Computed values

triclinic Zr2Hf4Mg3 [P-1], at a pressure of 4 GPa by HSE06 → N(E) within ~0.2 eV of EF 0.380 states/eV per atom
cubic CuWTa2 [Fm-3m] by PBEsol → N(E) within ~0.2 eV of EF 0.842 states/eV per atom, avg. Fermi velocity vF 3.470 10⁵ m/s
tetragonal AgZn5 [P4/mmm], cell parameters taken from Au5Ag by optPBE-vdW → N(E) within ~0.2 eV of EF 0.377 states/eV per atom
trigonal AgIr2Ru3 [P3m1] by LDA+SOC → N(E) within ~0.2 eV of EF 0.966 states/eV per atom
cubic Ru6Hf2B [Fm-3m], cell parameters taken from Nb2Ru6B by HSE12 → N(E) within ~0.2 eV of EF 0.707 states/eV per atom
tetragonal GaAgPdPt [P4mm], cell parameters taken from PtPdAgAl by M06-SX → N(E) within ~0.2 eV of EF 0.186 states/eV per atom, avg. Fermi velocity vF 13.18 10⁵ m/s
tetragonal titanium disulphide [P4_2/mnm], at a pressure of 4 GPa by PBEsol → N(E) within ~0.2 eV of EF 0.148 states/eV per atom
trigonal Nb4Ti2C3 [P-3m1] by HSE06 → N(E) within ~0.2 eV of EF 0.630 states/eV per atom
CuSnSb [P3m1] by HSE06 (remark: doubtful: it relaxed to a cell whose proportions differ from the given one's by over 8%) → N(E) within ~0.2 eV of EF 0.258 states/eV per atom, avg. Fermi velocity vF 10.26 10⁵ m/s
orthorhombic Sn4Rh4CaSr [Cmmm], ε_[001] = +3%, uniaxial by HSE06 → N(E) within ~0.2 eV of EF 0.328 states/eV per atom, strain energy 7.820 meV/atom, longitudinal stress in uniaxial tension (+) or compression (−) 3.522 GPa
hexagonal La2Cu2GeAl [P-6m2], cell parameters taken from La2Cu2GeSn by vdW-DF → N(E) within ~0.2 eV of EF 0.858 states/eV per atom
trigonal SnGeSi [P-3m1] by LDA → N(E) within ~0.2 eV of EF 0.046 states/eV per atom